a-ZrO₂ with an IrMg metal gate was studied in r2SCAN with HSE06 band edges (remark: a learned potential made the glass; doubtful), where its Φ_Bp equals 4.26 eV.

cubic PbSe(100) covered by fcc Al(100), coincidence cell 2 was studied in r2SCAN+rVV10 with HSE06 band edges (remark: this method failed a lab check: a barrier's change between two metals on one substrate), where its Φ_Bp equals 0.502 eV.

cubic PbSe(111) covered by trigonal TiTe₂(0001) was studied in r2SCAN+rVV10 with HSE06 band edges (remark: this method failed a lab check: a barrier's change between two metals on one substrate), where its Φ_Bp equals -0.208 eV.

Within r2SCAN+rVV10 with HSE06 band edges, rhombohedral TlBiS₂(0001) covered by fcc Pt(111) (remark: this method failed a lab check: a barrier's change between two metals on one substrate) is found to have a Φ_Bp of 0.410 eV.

Within r2SCAN with HSE06 band edges, a-Al₂O₃ with a Hf metal gate (remark: a learned potential made the glass; doubtful) is found to have a Φ_Bp of 4.83 eV.

Within r2SCAN with HSE06 band edges, Hf3Fe on amorphous Al2O3 (remark: a learned potential made the glass; doubtful) is found to have a Φ_Bp of 4.72 eV.

amorphous Si0.8Ta0.2O2.1 on 4H-SiC was studied in r2SCAN with hybrid band edges (remark: a learned potential made the glass), where its valence-edge offset (barrier for holes from 4H-SiC into Si₀.₈Ta₀.₂O₂.₁) equals 3.19 eV.

Within r2SCAN with HSE06 band edges, Zr3Si on amorphous Al2O3 (remark: a learned potential made the glass; doubtful) is found to have a Φ_Bp of 4.76 eV.